Simulation summary

compound; symmetry; functional; calculated minimum direct band gap [eV]
AcRhH6; R-3m; HSE; 3.371